Mn2Ni2N (space group Cmmm) (at 3 GPa) was studied in DFT (PBE), where its magnetic moment per atom equals 1.22 μ_B/atom.
Within vdW-DF-cx, MnFePtNi5 (space group No. 123) is found to have a magnetic moment per atom of 1.22 μ_B/atom.
Within PBEsol+U, La2TiFeO6 (space group No. 225) is found to have a magnetic moment per atom of 0.40 μ_B/atom.
L12 TiCo3 was studied in DFT (PBEsol), where its magnetic moment per atom equals 0.59 μ_B/atom.
Mo4Co3 (space group No. 146) (at 10 GPa) was studied in DFT (PBE) (remark: doubtful), where its magnetic moment per atom equals 0.09 μ_B/atom.
TlNaNiF4 (space group No. 107) was studied in PBE+U, where its magnetic moment per atom equals 0.29 μ_B/atom.
W2NiAl5 (space group No. 123) was studied in DFT (PBE), where its magnetic moment per atom equals 0.03 μ_B/atom.
ordered CoGe0.4Si0.6 (space group No. 12) was studied in DFT (r2SCAN) (remark: doubtful: it relaxed to a cell whose proportions differ from the given one's by over 8%), where its magnetic moment per atom equals 0.46 μ_B/atom.
Within DFT (PBEsol), Fe5Ni3 (space group C2) is found to have a magnetic moment per atom of 1.77 μ_B/atom. In the lab, Fe0.625Ni0.375 (alloy) shows a saturation moment per atom of 1.914 μB (2 K, mean moment, mainly fcc).
Within DFT (PBEsol), Co3Ag (space group No. 44) (+3% shear strain between [001] and [010]) is found to have a magnetic moment per atom of 1.22 μ_B/atom.
Within DFT (PBEsol), MnCoW2O8 (space group No. 3) (-1.5% uniaxial strain along [001]) is found to have a magnetic moment per atom of 0.63 μ_B/atom.
Rb3Ni2O4 (space group No. 9) was studied in PBE+U, where its magnetic moment per atom equals 0.00 μ_B/atom.
Within rSCAN, MoSn2S6 (space group No. 12) is found to have a magnetic moment per atom of 0.18 μ_B/atom.
SnCdTiTe4 (space group No. 160) was studied in DFT (LDA), where its magnetic moment per atom equals 0.05 μ_B/atom.
Within DFT (PBE), TiSiCSn (space group No. 160) is found to have a magnetic moment per atom of 0.07 μ_B/atom.
MnCoPdNi (space group Pmm2) (+2% biaxial strain in the (010) plane, other dimensions held) was studied in WC, where its magnetic moment per atom equals 1.56 μ_B/atom.